Computed values

Crystal & Space group & Case & Theory & Result \\
\hline
Be$_{2}$MgP$_{2}$ & P-3m1, #164 & (10-11) facet, 14.0 Å slab & PBEsol+D3(BJ) & electron affinity 3.34 eV \\
CaHf3N4 & P63/mmc & Zr substituting for Hf (site 1 of 2), 5.56% Zr & DFT (r2SCAN) & lattice constant a 3.231 Å; lattice constant c 21.71 Å; mean distance from the doped site to its 6 nearest neighbours 2.332 Å; change in volume per atom 0.214 % \\